DFT results

r2SCAN predicts that In₂Ga₂NSb₃ [C2] has a lattice parameter a of 12.87 Å, a lattice parameter b of 6.002 Å and a unit-cell edge length c of 5.988 Å.
r2SCAN predicts that W₂CoPt₄Cu [Pmmm] has a lattice parameter a of 3.839 Å, a lattice parameter b of 3.843 Å and a unit-cell edge length c of 7.821 Å.